Fe5CoGe6 in P2/m, #10, (0 0 1) surface, terminated by FeGe over Ge and 2 Fe and, on the other side, terminated by Ge over FeCo / r2SCAN / average surface energy: 1.30 J/m2 / average tensile surface stress (τ_11 + τ_22)/2: 1.1 N/m
chalcopyrite ZnGeSb2, (1 0 1) surface, terminated by a half-occupied layer of Sb over Zn, Sb and Ge / r2SCAN+rVV10 / average surface energy: 0.73 J/m2 / offset of the empty surface band minimum below the bulk CBM: 0.22 eV / average tensile surface stress (τ_11 + τ_22)/2: 1.3 N/m
Zr4GeN2 in Cmcm, #63, (0 0 1) surface, terminated by ZrGe over Zr and, on the other side, terminated by Zr over N / r2SCAN / average surface energy: 1.98 J/m2 / average tensile surface stress (τ_11 + τ_22)/2: 2.7 N/m
NdMgPt in P-62m, (11-20) surface, ending in half a plane of Mg over 2 Mg and, on the other side, ending in half a plane of Mg over 2 Nd / r2SCAN / average surface energy: 1.07 J/m2 / average tensile surface stress (τ_11 + τ_22)/2: 1.3 N/m
BaPtGe in P213, (111) surface, ending in Pt over 3 Ge and, on the other side, ending in Ba over Ge / r2SCAN / average surface energy: 0.98 J/m2 / average tensile surface stress (τ_11 + τ_22)/2: 0.1 N/m
Zr3SiO8 in I-42m, #121, (0 0 1) surface, terminated by 2 O over ZrSi and, on the other side, terminated by 2 O over 2 Zr / r2SCAN / average surface energy: 1.39 J/m2 / offset of occupied surface levels above the VB edge: 0.29 eV / average tensile surface stress (τ_11 + τ_22)/2: 3.4 N/m
La2MgO4 in Cmce, (111) surface, ending in Mg2O2 over O and, on the other side, ending in O over O and La / r2SCAN / average surface energy: 1.02 J/m2 / average tensile surface stress (τ_11 + τ_22)/2: 0.9 N/m
Cu2InAlSe4 in I-4, #82, (1 0 2) surface, terminated by Se over Cu2InAlSe2 / r2SCAN / average surface energy: 0.49 J/m2 / offset of occupied surface levels above the VB edge: 0.17 eV / average tensile surface stress (τ_11 + τ_22)/2: 0.4 N/m
MgCr3(SO4)6 in R3, #146, (01-12) surface, terminated by O (out of 3 O) over O and O and, on the other side, terminated by 2 O (out of 3 O) over O / r2SCAN / average surface energy: 0.52 J/m2 / average tensile surface stress (τ_11 + τ_22)/2: 0.6 N/m
Ni19Ge12 in C2, #5, (1 1 0) surface, terminated by Ni5Ge3 over NiGe and, on the other side, terminated by Ni6Ge2 over NiGe2 / r2SCAN / average surface energy: 1.48 J/m2 / average tensile surface stress (τ_11 + τ_22)/2: 2.4 N/m
La2ZnGa10 in I4/mmm, (001) surface, ending in half a plane of La over Ga / r2SCAN / average surface energy: 0.98 J/m2 / average tensile surface stress (τ_11 + τ_22)/2: 2.0 N/m
In4As3Te in I-42m, (001) surface, ending in half a plane of In over 2 As and, on the other side, ending in half a plane of In over AsTe / r2SCAN+rVV10 / average surface energy: 0.61 J/m2 / average tensile surface stress (τ_11 + τ_22)/2: 1.3 N/m
B2 YCd, (1 1 1) surface, terminated by Y over Cd and, on the other side, terminated by Cd over Y / r2SCAN / average surface energy: 1.22 J/m2 / average tensile surface stress (τ_11 + τ_22)/2: 0.8 N/m
HoCo2In in Pmma, #51, (1 0 0) surface, terminated by Co over HoCoIn and, on the other side, terminated by HoCoIn over Co / r2SCAN / average surface energy: 1.52 J/m2 / average tensile surface stress (τ_11 + τ_22)/2: 2.2 N/m
BaPtSb in P-6m2, (10-10) surface, ending in half a plane of Pt over Sb and, on the other side, ending in half a plane of Pt over Ba / r2SCAN+rVV10 / average surface energy: 1.12 J/m2 / average tensile surface stress (τ_11 + τ_22)/2: 0.0 N/m
Y2AgCuO4 in P-6m2, #187, (10-11) surface, terminated by a half-occupied layer of Y over O / r2SCAN / average surface energy: 1.15 J/m2 / offset of the empty surface band minimum below the bulk CBM: 0.64 eV / average tensile surface stress (τ_11 + τ_22)/2: -0.1 N/m
SrPdPt in Imma, #74, (1 0 1) surface, terminated by Pt over Sr and, on the other side, terminated by Sr over Pd2Pt / r2SCAN / average surface energy: 1.20 J/m2 / average tensile surface stress (τ_11 + τ_22)/2: 2.5 N/m
Sc3PN in Cmcm, #63, (0 0 1) surface, terminated by ScP over Sc and, on the other side, terminated by Sc over N / r2SCAN / average surface energy: 1.53 J/m2 / average tensile surface stress (τ_11 + τ_22)/2: 1.2 N/m
Nb9Ni4Ge in I4/mcm, (101) surface, ending in half a plane of Ni over half a plane of Nb and Ni and, on the other side, ending in half a plane of Nb over half a plane of Ni, 2 Nb, Ni, Nb, Nb, NbGe, Nb, Nb, Ni, 2 Nb, 2 Ni, 2 Nb and Ni / r2SCAN / average surface energy: 2.53 J/m2 / average tensile surface stress (τ_11 + τ_22)/2: 2.3 N/m
Ba3Au2In4 in C2/m, #12, (2 0 -1) surface, terminated by Au over Ba and, on the other side, terminated by Ba over In / r2SCAN / average surface energy: 0.67 J/m2 / average tensile surface stress (τ_11 + τ_22)/2: 0.1 N/m
Sr4Ca3Mg in P4/mmm, (100) surface, ending in 4 Sr over Ca3Mg and, on the other side, ending in Ca3Mg over 4 Sr / r2SCAN / average surface energy: 0.52 J/m2 / average tensile surface stress (τ_11 + τ_22)/2: 0.3 N/m
In6Se7 in P21/m, #11, (0 0 1) surface, terminated by Se over In and Se and, on the other side, terminated by InSe over In / r2SCAN+rVV10 / average surface energy: 0.34 J/m2 / average tensile surface stress (τ_11 + τ_22)/2: 0.5 N/m
YAl7N8 in Cm, #8, (1 1 0) surface, terminated by YAl over N and, on the other side, terminated by 2 Al over N / r2SCAN / average surface energy: 2.50 J/m2 / average tensile surface stress (τ_11 + τ_22)/2: 1.2 N/m
L21 SmCu2In, (1 0 0) surface, terminated by 2 Cu over SmIn and, on the other side, terminated by SmIn over 2 Cu / r2SCAN / average surface energy: 1.26 J/m2 / average tensile surface stress (τ_11 + τ_22)/2: 1.7 N/m